{"formula": "(110) MgNi2Ga surface", "sg": "P4/mmm, No. 123", "case": "8.3 Å slab", "xc": "r²SCAN+rVV10", "electron work function [eV]": 4.33}
{"formula": "(001) Ti3MoC3 surface", "sg": "Cmcm, No. 63", "case": "10.7 Å slab", "xc": "BEEF-vdW", "electron work function [eV]": 4.39}
{"formula": "WInO4", "sg": "Cmmm", "case": "(010) surface, 7.0 Å film", "xc": "r²SCAN", "electron work function [eV]": 4.54}
{"formula": "BaSrPt", "sg": "P3m1", "case": "(11-20) surface, 8.8 Å film", "xc": "HSE", "electron work function [eV]": 2.57}
{"formula": "RuCoCu", "case": "(10-10) thin film, thickness of about 9 Å, with substitution of the outermost Cu by Ni", "xc": "GGA-PBEsol", "electron work function [eV]": 4.81}
{"formula": "(11-20) Zr3NbC2N2 surface", "sg": "P-6m2, No. 187", "case": "6.3 Å slab", "xc": "r²SCAN+D3(BJ)", "electron work function [eV]": 3.54}
{"formula": "(101) Ta2NbAl2 surface", "sg": "P4/mbm, No. 127", "case": "12.4 Å slab", "xc": "HSE", "electron work function [eV]": 3.88}
{"formula": "(100) AgCu7 surface", "sg": "I4/mmm, No. 139", "case": "5.5 Å slab", "xc": "HSE", "electron work function [eV]": 4.34}
{"formula": "NbPtS2Se2", "sg": "Pm", "case": "sheet, 5 layers", "xc": "GGA-PBEsol", "remark": "doubtful", "electron work function [eV]": 5.09}
{"formula": "(11-20) Ba2Au2SnAs surface", "sg": "P-6m2, No. 187", "case": "4.6 Å slab", "xc": "r²SCAN", "electron work function [eV]": 3.40}
{"formula": "(100) Pd8GaTe2 surface", "sg": "P-1, No. 2", "case": "8.1 Å slab", "xc": "EV93", "remark": "doubtful: the cells may differ in a second way, such as a distortion that only some of them made, so their differences needn't come from the stated change", "electron work function [eV]": 4.14}
{"formula": "PtPdTe3S", "case": "gold substitutional on platinum in a sheet, 1 of 4 replaced", "xc": "LDA", "remark": "doubtful", "electron work function [eV]": 4.57}
{"formula": "(010) MnBSi surface", "sg": "P21/m, No. 11", "case": "7.1 Å slab", "xc": "LDA", "electron work function [eV]": 4.83}
{"formula": "ThRuSi3", "sg": "I4mm", "case": "(100) surface, 6.3 Å film", "xc": "HSE", "electron work function [eV]": 4.04}
{"formula": "(001) rock-salt UAs surface", "case": "8.5 Å slab", "xc": "r²SCAN", "electron work function [eV]": 3.56}
{"formula": "Pt5In", "sg": "Cmmm", "case": "(010) surface, 11.9 Å film", "xc": "GGA-PBEsol", "electron work function [eV]": 5.63}